First-principles data

Within HSE06, RuCuAl in F-43m is found to have a calculated highest occupied to lowest unoccupied eigenvalue gap of 0.190 eV.